First-principles data

compound; symmetry; system; theory; remark; highest phonon wavenumber at q = 0 (without LO–TO splitting) [cm-1]
WNi6Zn; P4/mmm; under biaxial strain of +2% in the (001) plane; r2SCAN meta-GGA; without LO-TO splitting; 279
AgYGaSn; Pmmm; -; MACE-MPA-0 (machine-learned potential); without LO-TO splitting; 167
InLa2; Cmcm; -; PET-MAD-S 1.6 (machine-learned potential); "doubtful: it relaxed to a cell whose proportions differ from the given one's by over 8%; without LO-TO splitting"; 118
Ca2CdSeO6; R3; cell parameters taken from Ca2CdTeO6; r2SCAN meta-GGA; without LO-TO splitting; 637